{"formula": "Pb5Se4Te", "sg": "R-3m", "xc": "HISS", "remark": "doubtful", "mh* (harmonic average over directions) [mₑ]": 0.129}
{"formula": "Ba2CdSeO6", "sg": "Fm-3m", "xc": "mBEEF", "remark": "doubtful", "mh* (harmonic average over directions) [mₑ]": 1.613}
{"formula": "Cs4AgAuPAs", "sg": "Cm", "xc": "r²SCAN", "mh* (harmonic average over directions) [mₑ]": 1.071, "ω_max(Γ) of the simulation cell [cm^-1]": 285.9, "ΔH_mix relative to Cs4Ag2PAs (Amm2) and Cs4Au2PAs (Amm2) [meV/atom]": -0.628}
{"formula": "Pb2TeCl2", "sg": "R-3m", "xc": "optB88-vdW", "mh* (harmonic average over directions) [mₑ]": 1.003, "Voigt–Reuss–Hill shear modulus [GPa]": 11.74, "isotropic Young's modulus in the Voigt–Reuss–Hill (VRH) scheme [GPa]": 30.24, "elastic modulus C11 [GPa]": 51.76, "elastic modulus C12 [GPa]": 17.10}
{"formula": "HgGa2SeTe3", "sg": "P1", "xc": "optPBE-vdW", "mh* (harmonic average over directions) [mₑ]": 0.177}
{"formula": "GaTaSe4", "sg": "P2/c", "xc": "r²SCAN", "mh* (harmonic average over directions) [mₑ]": 0.439, "Voigt–Reuss–Hill shear modulus [GPa]": 21.48, "isotropic Young's modulus in the Voigt–Reuss–Hill (VRH) scheme [GPa]": 53.93, "Poisson's ratio (Voigt–Reuss–Hill average)": 0.255, "polycrystalline longitudinal sound velocity [km/s]": 3.256}
{"formula": "GeSeSO8", "sg": "Cm", "xc": "PBEsol+D3(BJ)", "mh* (harmonic average over directions) [mₑ]": 3.426, "ΔH_mix relative to GeS2O8 (C2/m) and GeSe2O8 (C2/m) [meV/atom]": 2.256}
{"formula": "CsCa2InCl6", "sg": "R3", "xc": "GGA-PBEsol", "mh* (harmonic average over directions) [mₑ]": 3.281, "Voigt–Reuss–Hill shear modulus [GPa]": 10.18, "isotropic Young's modulus in the Voigt–Reuss–Hill (VRH) scheme [GPa]": 26.77, "elastic modulus C11 [GPa]": 39.22, "elastic modulus C12 [GPa]": 22.06}
{"formula": "AgCuHgSiS4", "sg": "I-4", "xc": "HSE", "remark": "doubtful", "mh* (harmonic average over directions) [mₑ]": 0.501}
{"formula": "Mg5Se2Te3", "sg": "I-4m2", "xc": "HSE", "remark": "doubtful", "mh* (harmonic average over directions) [mₑ]": 0.554}
{"formula": "AgAlSnS4", "sg": "I-4", "xc": "DFT-LDA", "mh* (harmonic average over directions) [mₑ]": 1.645}
{"formula": "Ag2Ga2S3Te", "sg": "C2", "xc": "WC", "mh* (harmonic average over directions) [mₑ]": 0.254}